Simulation summary

formula, space group, system, method, result
InB2P3, P-6m2, -, PBE+D3(BJ), density 3.965 g/cm³; mean distance to the nearest neighbour 2.088 Å; lattice constant a 3.250 Å; lattice constant c 21.01 Å; mean distance from the P site to its 3 nearest neighbours 2.134 Å
Sc₂GaAlO₆, No. 187, "biaxial ε∥ = -1.2%, (0001) plane", PW91, electron effective mass 0.56 m_e
CdZn₃O₄, No. 38, "biaxial ε∥ = +0.5%, (001) plane", PET-OMAD-S (machine-learned potential), "energy relative to the unstrained cell 0.167 meV/atom; mean in-plane stress, positive in tension 0.410 GPa"
SnSi₂Ge₃, No. 119, "biaxial ε∥ = +3%, (001) plane", PBEsol, strain normal to the (001) plane -2.584 %